[PBE] Cl1 Cs1 I2 Pb1 (space group P4/mmm, tetragonal) (remark: doubtful: the cell and its end members may not have kept one structure): mixing enthalpy with respect to Pm-3m CsPbCl3 and Pm-3m CsPbI3 = 5.841 meV/atom
[PBE0@PBE] α-PbO2-type GeO2 (space group Pbcn), (001) surface, 4.8 Å film: computed bandgap energy = 5.49 eV; vs experimental value: bulk GeO2 (rutile, P42/mnm): band gap 4.68 eV
[PBE+D3(BJ)] Mo1 S2 Te2 Ti1 (space group P-6m2, hexagonal), P dopant on a Te site (P_Te), 1/8 substitution: density of states within about 0.4 eV of the Fermi energy = 0.636 states/eV per atom, spin polarization near the Fermi level = 8.69 %, total spin magnetic moment of the cell = 0.755 μB, largest local spin magnetic moment μ_spin = 0.164 μB
[PBE] Mn3 Sn1, (0001)-oriented film, ≈8 Å thick, Mn → Ni substitution at the outermost Mn sites: density of states within about 0.2 eV of the Fermi energy = 0.778 states/eV per atom, spin polarization near the Fermi level = -11.34 %, largest local spin magnetic moment μ_spin = 2.565 μB
[HSE06@PBE] SnGeBi4Te8 (space group C2/m), sheet, 1 layer: ionization energy = 5.08 eV
[PBEsol] As1 Co2 K1 Sb1 (space group I4mm, tetragonal): formation enthalpy = -0.28 eV/atom
[PBEsol] ZrWCS (space group P-6m2), Te substituting for S (next to 6 Zr), 1 in 8: ΔE_sub = 2.77 eV
[PBEsol] Co2Cu3 (space group Immm): lattice parameter along the a axis = 2.445 Å, unit-cell edge length b = 3.667 Å, lattice constant c = 12.24 Å, theoretical density = 9.338 g/cc, mean nearest-neighbour (NN) spacing = 2.398 Å, shortest nearest-neighbor distance = 2.328 Å
[r²SCAN] Al1 As6 In5 (space group P1, triclinic): lattice parameter along the a axis = 4.267 Å, unit-cell edge length b = 8.539 Å, lattice constant c = 9.531 Å
[HSE06] rock-salt tin(II) telluride (space group Fm-3m, cubic), (001) facet, 9.4 Å thick layer: computed bandgap energy = 0.58 eV; vs experimental value: bulk SnTe (NaCl type, Fm-3m): band gap 0.18 eV (300 K)
[PBEsol] scandium aluminate (space group R3c, rhombohedral): lattice parameter along the a axis = 5.066 Å, lattice constant c = 13.16 Å, theoretical density = 4.085 g/cc, mean nearest-neighbour (NN) spacing = 1.913 Å, average bond length from Al to its 6 closest atoms = 1.924 Å; vs experimental value: ScAlO3 (perovskite, Pnma): density 4.28 g/cm³
[Stillinger-Weber (force field)] ordered HgS0.5Te0.5 (space group R3m, rhombohedral): average volume per atom = 29.0 Å³/atom
[HSE06] Ga1 S3 Sc1 (space group P3m1, trigonal), nanosheet, number of layers: 1 (remark: doubtful): ionization energy = 5.51 eV
[r²SCAN] Ge1 Si4 Sn1 (space group Imm2, orthorhombic), (010) facet, 12.0 Å layer with hydrogen surface passivation: centre-to-centre vertical distance between the film's highest and lowest atoms other than hydrogen = 10.22 Å, closest contact distance among atoms other than hydrogen = 2.355 Å
[HSE06] ScGaO3 (space group R3c) (remark: doubtful: it includes the strain energy of another functional's geometry): mixing enthalpy with respect to R-3c Sc2O3 and R-3c Ga2O3 = 22.63 meV/atom
[PBE] As1 Ga5 In1 Sb5 (space group Cm, monoclinic): average volume per atom = 29.9 Å³/atom
[r²SCAN] ScCu2InO4 (space group P2/m): computed widest gap in the density of states around E_F = 1.521 eV, computed energy of the lowest unoccupied state relative to the highest occupied state = 1.521 eV
[PBE] ordered Sn0.5Si0.5O2 (space group P-42_1m, tetragonal): computed bandgap energy = 1.73 eV
[HSE06@PBE] 3C-silicon carbide (space group F-43m, cubic), (110) facet, 7.7 Å layer with hydrogen surface passivation: ionization energy = 5.74 eV
[rev-vdW-DF2] S4 Ta1 W1 (space group Cm, monoclinic): average volume per atom = 18.4 Å³/atom
[AM05] Cr2 Mo1 N6 Ti3 (space group P-6, hexagonal): total magnetic moment per atom = 0.01 Bohr magnetons per atom
[vdW-DF-cx] TiNbO4 (space group Cmmm): computed bandgap energy = 0.00 eV
[PBE] ThCr2Si2-type ScCo2Si2: density of states within about 0.2 eV of the Fermi energy = 0.498 states/eV per atom
[PBE] Ga2 Ta3, (100)-oriented film, ≈10 Å thick, Ga → B substitution at the outermost Ga sites: work function Φ = 3.81 eV
[PBE] Be1 O2 Zn1 (space group I-42d, tetragonal): formation enthalpy = -2.05 eV/atom
[PBEsol] C5 Si1 Ta6, (100)-oriented film, around 10 Å thick, {110} surface in the parent cubic setting, substitutional Mo on the outermost Ta sites: work function Φ = 4.42 eV
[LDA] zircon-type ScAsO4 (space group I41/amd), (110) surface, 7.2 Å film: ionization energy = 7.95 eV
[WC] F4 Fe1 Mg1 (space group Cmmm, orthorhombic), (010) facet, 10.2 Å thick layer (remark: doubtful: it includes the strain energy of another functional's geometry): surface formation energy = 0.84 J m⁻²
[PBE] fcc gold, (110) facet, 11.4 Å thick layer: density of states within about 0.2 eV of the Fermi energy = 0.350 states/eV per atom
[LDA] C4 N2 Ta3 Ti3 (space group P4mm, tetragonal): density of states within about 0.4 eV of the Fermi energy = 0.358 states/eV per atom
[PBE] MgCu2 (space group Fd-3m) (remark: doubtful: it includes the strain energy of another functional's geometry): formation enthalpy = -0.12 eV/atom; vs experimental value: formation enthalpy -35.1 kJ/mol, or -0.121 eV/atom (cubic, 298 K)
[PBEsol] Ag2 Sr1 (space group Imma, orthorhombic), (110) facet, 10.1 Å thick layer: surface formation energy = 0.87 J m⁻²